Formula  Symmetry  Theory  Band gap calculated with the modified Becke–Johnson potential [eV]
KLuW2O8  C2/c, #15  mBJ  4.58